Calculations on Co2AuCu (P4/mmm) with HSE06 yield a density of states within about 0.2 eV of the Fermi level of 0.294 states/eV per atom, a spin polarisation near the Fermi level of -22.80 %, a shear modulus (Hill average) of 40.63 GPa, a Young's modulus (Hill average) of 110.5 GPa, an elastic constant C11 of 165.4 GPa and an elastic constant C12 of 157.2 GPa. With PBEsol, we obtain for HfZr2C (C2/c) an energy of formation of -0.44 eV per atom. Calculations on Mg2YSi2 (P4/mmm) (+0.8% biaxial strain in the (001) plane) with HSEsol yield a lowest optical phonon at the zone centre (negative if imaginary) of 145.5 cm⁻¹. Calculations on AlPS4 (I-4) (+0.5% biaxial strain in the (001) plane) with PBEsol yield a lowest optical phonon at the zone centre (negative if imaginary) of 100.9 cm⁻¹, a mean lattice thermal conductivity at 300 K of 5.682 W/(m K), a lattice thermal conductivity across the c axis at 300 K of 5.320 W/(m K), a lattice thermal conductivity along the c axis at 300 K of 6.407 W/(m K) and a mean lattice thermal conductivity at 300 K with a single isotope of each element of 5.721 W/(m K). Calculations on PtAu (P4/mmm) (1 + 1 superlattice) with vdW-DF2 yield a resistivity times mean free path, ρλ (along c) of 13.09 10⁻¹⁶ Ω m². With HSE06, we obtain for SrAl2Ge2O8 (P-3) (remark: doubtful) a hole mass (harmonic mean over directions) of 5.735 m_e. With EV93, we obtain for BaMgPH (P63mc) a mean electronic relative permittivity of 6.079 and a long-wavelength refractive index (mean over directions) of 2.466. Calculations on InTaO4 (Cmmm) (-1% uniaxial strain along [100]) with GLLB-SC yield a calculated band gap of 4.98 eV. With PBEsol, we obtain for ScGa2Al2N5 (R3m) (+1% biaxial strain in the (0001) plane) a volume of 11.7 Å³ per atom. Calculations on SnPb3O6 (R3) with r²SCAN yield a volume of 18.8 Å³ per atom. Calculations on Ba2CdSe2F2 (P-4m2) with LDA (remark: doubtful: it includes the strain energy of another functional's geometry) yield an energy of formation of -2.54 eV per atom. Calculations on LiSnAs (P6_3mc) with r²SCAN yield a density of states within about 0.2 eV of the Fermi level of 0.234 states/eV per atom.